{"formula": "cristobalite-like GeSe2", "sg": "I-42d", "case": "interstitial Mn", "xc": "r2SCAN+rVV10", "remark": "a lower state may be missing", "number of unpaired spins in charge state +2": 5, "number of unpaired spins in charge state 0": 5, "number of unpaired spins in charge state -2": 5, "number of unpaired spins in charge state -3": 4, "local magnetic moment on the Mn atom in charge state +2, within its PAW sphere [Bohr magnetons]": 4.38, "local magnetic moment on the Mn atom in charge state 0, within its PAW sphere [Bohr magnetons]": 4.29}
{"formula": "amorphous ternary oxide containing gallium and zinc in a mole ratio of 1 to 5", "case": "Zn atom (bonded to 4 O; 3.74 Å from the defect) at an O vacancy (charge +2; the missing O was bonded to 4 Zn; nearest metals Zn at 2.1 Å, Zn at 2.4 Å, Zn at 2.5 Å, Zn at 2.5 Å and Zn at 3.0 Å)", "xc": "HSE06 on r2SCAN geometries", "remark": "such values missed their lab check; a learned potential made the glass", "nuclear quadrupole coupling constant C_Q of ⁶⁷Zn [MHz]": 33.5}
{"formula": "reaction Ru(PhEt)(chd)* → Ru(chd)* + PhEt* on Ru(0001) precovered with 7.5 CO per nm²", "case": "1.59 nm² cell, PhEt: ethylbenzene, chd: 1,3-cyclohexadiene", "xc": "rev-vdW-DF2", "remark": "this method missed its lab check on clean surfaces' barriers; any barrier to entering the layer is left out; DFT didn't follow the whole path; the saddle is mainly another motion than the bond's breaking", "TS energy vs. gas-phase reactant [eV]": -0.81}
{"formula": "substrate-free Hf0.5Zr0.5O2 film 6 cation layers thick, cut parallel to the (001) plane of the monoclinic P21/c crystal", "case": "Hf and Zr in alternate planes, 2×1 cell, bare, doped with 1 Ba for Hf and 1 O vacancy per 53 Å² cell, dopants in the second cation layer at the face with the lower vacuum level before doping", "xc": "r2SCAN+rVV10", "remark": "not checked against measurements", "⟨ECoN⟩ of Ba": 7.6, "average Ba–ligand distance in the first coordination shell [Å]": 2.653, "average q_Bader(Ba) [e]": 1.56, "d_min(Ba–V_O) [Å]": 1.50, "average change in bond vectors far from the dopants [Å]": 0.03}
{"formula": "CH2N on the Al/Ru-terminated (110) surface of RuAl", "xc": "rev-vdW-DF2", "shortest adsorbate-to-substrate C–Ru bond distance [Å]": 2.20, "shortest adsorbate-to-substrate N–Al bond distance [Å]": 1.88, "shortest adsorbate-to-substrate N–Ru bond distance [Å]": 2.04, "longest C–H bond in the adsorbed species [Å]": 1.10, "carbon–nitrogen bond length in the adsorbate [Å]": 1.37}
{"formula": "missing silicon atom with added H near the interface of amorphous SiO2 on amorphous InGaZnO4", "case": "1.8 Å into the amorphous SiO2 from interface 1", "xc": "r2SCAN meta-GGA", "remark": "one site in one model; one charge is only metastable; the passivant doesn't stay bonded at the defect; includes a wider rearrangement of the stack; its depth differs with its charge; a broken-symmetry spin state; the same calculation in HSE06 missed its lab check", "(+3/+2) charge transition level above the VBM of amorphous InGaZnO4 [eV]": -0.42}
{"formula": "La- and H-doped o-Hf0.5Zr0.5O2 (Pca2₁), La on 3.12% of cation sites and H on 1.56% of anion sites", "case": "stress-free, one quasi-random Zr16Hf15LaO63H cell, uniform polarization reversal with the polar and spacer layers swapping roles", "xc": "HSE06 on r2SCAN+rVV10 geometries", "remark": "not checked against measurements; may be too low, as this method's own top may lie elsewhere; another path to the same state is lower", "polarization switching barrier [meV per formula unit]": 48.9}
{"formula": "non-crystalline In–Ga–Zn oxide with [In]:[Ga]:[Zn] = 3:1:2", "case": "In atom (neighbours O at 2.12, 2.12, 2.15 and 2.29 Å; H at 2.05 Å; nearest metal Zn at 3.21 Å; 2.05 Å from the defect) at an O vacancy with one H 2.2 Å away (charge 0; as H on metal; the missing O was bonded to 2 In and 1 Ga; the metals nearest to the vacant site are Ga at 1.7 Å, In at 2.0 Å, In at 2.4 Å, Ga at 3.4 Å and Zn at 3.5 Å)", "xc": "HSE06 on r2SCAN geometries", "remark": "a learned potential made the glass; this form is never the stable one in HSE06", "s-channel spin population in the atom's projector augmented-wave sphere [electrons]": 0.010, "p component of the local spin magnetization in the PAW sphere [electrons]": 0.015, "d-orbital spin population in the atom's PAW sphere [electrons]": 0.007}
{"formula": "an As dangling bond (backed by one As, one Ga and one In) near the interface of Al2O3 on As-terminated In0.5Ga0.5As(001)", "case": "1.4 Å into the In0.5Ga0.5As from interface 2, the lower As-terminated (001) face of In0.5Ga0.5As against Al2O3, total charge 0, reaction: among the atoms of As-Cl + H2O, a step that breaks As-Cl, Al-O, Al-O and O-H and forms As-O, O-H, O-Al, Al-Cl and Al-O", "xc": "r2SCAN+rVV10", "remark": "one path at one site in one model; an end point may not be fully relaxed; the path dips below its start; not checked against measurements", "relative energy of the initial configuration (zero: neutral passivated defect alone + gaseous H2O) [eV]": -0.90}
{"formula": "InGaZnO4 (amorphous, surface OH: 6.9 nm⁻²)", "case": "band of the bend of OH bonded to In and Zn (the higher in wavenumber of 2 such; one mode per cell) at the reacting site after the step O-H* + O-AlMe2* → (O)2AlMe* + CH4 (earlier: AlMe3 monomer binds at O-H and loses Me as CH4), 1.2 nm² cell", "xc": "rev-vdW-DF2", "remark": "such values missed their lab check in r2SCAN+rVV10; one small patch, and a learned potential made the glass; the product may have lower forms", "ω_harm [cm-1]": 918}
{"formula": "gas-phase abstraction Cu(iPr-amd) + O → Cu(CH3CH(CH3)NC(CH3)NC(CH3)CH3) + OH", "case": "iPr-amd: N,N'-diisopropylacetamidinate", "xc": "ωB97M-V//ωB97X-D3(BJ)", "Eckart tunneling correction factor for the highest transition state at 100 °C": 1, "Eckart tunneling correction factor for the highest transition state at 200 °C": 1, "Eckart tunneling correction factor for the highest transition state at 300 °C": 1, "Eckart tunneling correction factor for the highest transition state at 400 °C": 1}
{"formula": "monoclinic ZrO2", "sg": "P21/c", "case": "Co on Zr's site, charge 0, spin 5/2, about C1 symmetry, nucleus: O with 2 Zr at 2.02 to 2.03 Å and 1 Co at 2.06 Å, 2.06 Å from the atom with the most spin", "xc": "r2SCAN on HSE06 geometries", "C_Q(¹⁷O) [MHz]": -1.70, "spin-up minus spin-down electron count in the atom's Voronoi cell [electrons]": 0.129}